First-principles data

Fm-3m Pt(100) on Pnnm RuP2(101); r²SCAN+rVV10; shortest distance across: 2.25 Å; interface dipole: 0.715 eV
film of orthorhombic YGe(111) on orthorhombic Te<sub>2</sub>SO<sub>7</sub>(010); r²SCAN+rVV10; shortest distance across: 2.19 Å; interface dipole: -2.96 eV